We ran r2SCAN ΔSCF on P on Ge's site next to interstitial O in zinc-blende SiGe in F-43m (an ordered alloy, charge +1, atom: P with 4 Si at 2.29 to 2.37 Å and 1 O at 2.80 Å, part of the defect) (remark: such values missed their lab check, which had only other elements; one k-point can split like atoms by about 0.3 eV) and found that its core-level P 2p binding-energy shift (relative to P on Ge's site at charge +1) is -0.22 eV, its initial-state part of the P 2p shift (relative to P on Ge's site at charge +1) is -0.26 eV and its final-state (screening) part of the P 2p shift (relative to P on Ge's site at charge +1) is 0.04 eV.
We ran r2SCAN ΔSCF on a vacancy of In next to a vacancy of P in zinc-blende InP in F-43m (charge -2, atom: P with 3 In at 2.52 to 2.53 Å, 2.2 Å from the defect) (remark: such values missed their lab check, which had only other elements; one k-point can split like atoms by about 0.3 eV) and found that its core-level P 2p binding-energy shift (relative to the perfect crystal) is -1.08 eV, its initial-state part of the P 2p shift (relative to the perfect crystal) is -1.06 eV and its final-state (screening) part of the P 2p shift (relative to the perfect crystal) is -0.02 eV.
We ran PBEsol ΔSCF on r2SCAN geometries on the F(C)-P(C) complex in 4H-carborundum in P6_3mc (4H polytype, charge 0, on the C site with 4 Si at 1.89 Å, atom: P with 4 Si at 2.15 to 2.27 Å, part of the defect) (remark: such values missed their lab check, which had only other elements) and found that its core-level P 2p binding-energy shift (relative to P on Si's site at charge +1) is -3.51 eV.
We ran r2SCAN ΔSCF on HSE06 geometries on a P atom (bonded to 4 In at 2.55 to 2.56 Å; 7.9 Å into the InP from the interface) in a stack of HfO2 on In-terminated InP(001) (remark: atoms' shifts narrowly missed their lab check; one small model of the interface) and found that its core-level P 2p binding-energy shift (relative to the mean line inside the InP) is 0.00 eV.
We ran PBEsol ΔSCF on r2SCAN geometries on interstitial Ga in zinc-blende GaP in F-43m (charge +1, atom: P with 5 Ga at 2.37 to 2.75 Å, 2.8 Å from the defect) (remark: such values missed their lab check, which had only other elements) and found that its core-level P 2p binding-energy shift (relative to the perfect crystal) is 0.37 eV.
When a P atom (bonded to 2 Ga at 2.38 to 2.39 Å and 2 In at 2.52 to 2.53 Å; 6.3 Å into the In0.5Ga0.5P from the interface) in a stack of pseudomorphic In0.5Ga0.5P on GaAs(001) is calculated with r2SCAN ΔSCF on HSE06 geometries (remark: atoms' shifts narrowly missed their lab check; one small model of the interface; the alloy is an ordered stand-in), the core-level P 2p binding-energy shift (relative to the mean line inside the In0.5Ga0.5P) is 0.00 eV.
We ran HSE06 ΔSCF on r2SCAN geometries on P on N's site next to interstitial N in wurtzite GaN in P63mc (charge -1, atom: P with 1 N at 1.69 Å and 3 Ga at 2.14 to 2.40 Å, part of the defect) (remark: such values missed their lab check, which had only other elements) and found that its core-level P 2p binding-energy shift (relative to P on Ga's site at charge +2) is -6.76 eV.
When the B(Si)-P(Si) complex in alpha-quartz silicon(IV) oxide (charge 0, atom: P with 4 O at 1.46 to 1.58 Å, part of the defect) is calculated with PBEsol ΔSCF on r2SCAN geometries (remark: such values missed their lab check, which had only other elements), the core-level P 2p binding-energy shift (relative to P on Si's site at charge +1) is -2.33 eV.